Simulation summary

NiSn (space group Pm-3m) by PBEsol -> calculated energy band gap 0.00 eV
demicheleite-(Br) (BiSBr) (space group Pnma), +2.4% biaxial strain in the (010) plane by HSE06@PBE -> calculated energy band gap 2.74 eV [experiment: unstrained BiSBr (Pnma): optical gap 1.96 eV (optical absorption)]
SrPbMo2O8 (space group I-4) by LDA -> calculated energy band gap 3.16 eV
LiF<sub>2</sub>H (space group R-3m), (11-20)-plane biaxial strain: +3% by HSEsol -> calculated energy band gap 10.15 eV
ordered In<sub>0.5</sub>Ga<sub>0.5</sub>Se (space group P4<sub>2</sub>/m) by PBEsol -> calculated energy band gap 0.84 eV
Y<sub>2</sub>ZnPtO<sub>6</sub> (space group C2/m) by r²SCAN -> calculated energy band gap 2.20 eV
ordered CdPb<sub>2</sub>I<sub>5.5</sub>Br<sub>0.5</sub> (space group Pm) by DD-r2SCANH+SOC -> calculated energy band gap 2.63 eV
ordered Cd<sub>0.8</sub>Zn<sub>0.2</sub>Se (space group I-4), (001)-plane biaxial strain: -3.6% by HSE06 -> calculated energy band gap 1.57 eV
TiO<sub>3</sub> (space group Cmcm) by r2SCAN+rVV10 -> calculated energy band gap 2.62 eV
GeSiCSn (space group I2<sub>1</sub>2<sub>1</sub>2<sub>1</sub>), uniaxial strain ε = +1% along [010] by r²SCAN -> calculated energy band gap 0.66 eV
BaZrSn<sub>2</sub>O<sub>7</sub> (space group C2) by HSE06 -> calculated energy band gap 4.15 eV
Mg<sub>2</sub>SnCdSe<sub>4</sub> (space group C2/m), (010)-plane biaxial strain: +0.75% by GW (G0W0@PBEsol) -> calculated energy band gap 0.71 eV